DFT results

## alpha-KNO3 (Pnma)
r²SCANh results
static ε_r: 4.2
measured: static permittivity 5 (298 K, at 60 MHz)

## Sc3MgN (Pm-3m)
DFT (r2SCAN) results
spin polarization of the current (negative for minority spin): 0.00 %
smallest unscreened plasma frequency for any polarisation direction: 1.24 eV
maximum directional plasma frequency ω_p,max: 1.24 eV
ρ_0λ: 43.6 10⁻¹⁶ Ω m²
product of bulk resistivity and mean free path along the most favourable axis: 43.6 10⁻¹⁶ Ω m²
ρλ figure of merit along the least favorable axis: 43.6 10⁻¹⁶ Ω m²

## (31-2) HfMoO4 surface (C2/m)
DFT-PBEsol results
surface formation energy: 1.13 J/m²

## TiWB2 (Pmc21), spin-orbit: if heavy
the Boltzmann equation for a metal (on r²SCAN's electron-phonon coupling, with PBEsol's spin-orbit correction) results
ρ_ph(300 K) from r2SCAN with any SOC correction: 15.37 μΩ cm
electrical resistivity due to phonon scattering at 300 K along the least resistive direction: 12.64 μΩ cm
ratio of the largest to the smallest principal resistivity: 1.47
conduction-electron mean free path at 300 K calculated with r2SCAN plus any correction for spin-orbit interaction: 18.8 nm
electron Drude lifetime τ_D at T = 300 K from r2SCAN, with spin–orbit correction if any: 32.4 fs
r2SCAN square-wire resistivity ρ (w = 8 nm, T = 300 K, any SOC correction included): 28.2 μΩ cm

## Nd3AlTe6 (Cmc21)
HSE06+D3 results
mean atomic volume: 32.4 Å3/atom

## SnB4S7 (Pmn21)
r²SCAN+rVV10 results
mean atomic volume: 16.0 Å3/atom

## ScPtGe (Pnma)
DFT (r2SCAN) results
⟨ε_2^inter⟩ (λ = 800–2500 nm): 22.8
mean absorption cross section per unit volume of a small sphere in water at wavelengths from 700 to 1350 nm: 7.2 μm² per μm³
mean absorption cross section per unit volume of a small sphere in water at wavelengths from 400 to 700 nm: 14.5 μm² per μm³

## (10-12) Zr2GeTe surface (P63/mmc)
DFT (r2SCAN) results
surface formation energy: 1.25 J/m²